Compound & System & Functional & Remark & Initial-state Ga 2p core-level binding-energy shift relative to the perfect crystal, averaged over 2 atoms 2.3 Å from the defect center [eV] & Initial-state Ga 2p core-level binding-energy shift relative to the perfect crystal, averaged over 2 atoms 2.7 Å from the defect center [eV] & Initial-state Ga 2p core-level binding-energy shift relative to the perfect crystal, averaged over 2 atoms 3.4 Å from the defect center [eV] & Ga 2p E$_{B}$(defective) − E$_{B}$(pristine) in the initial-state picture for an atom 3.5 Å from the defect centre [eV] & Initial-state Ga 2p core-level binding-energy shift relative to the perfect crystal, averaged over 3 atoms 4.0 Å from the defect center [eV] \\
\hline
gallium(III) nitride (GaN) & Si substituting for Ga complexed with interstitial H, charge 0 & r²SCAN & such values missed their lab check, which had only other elements & -0.06 & 0.16 & 0.06 & 0.00 & 0.12 \\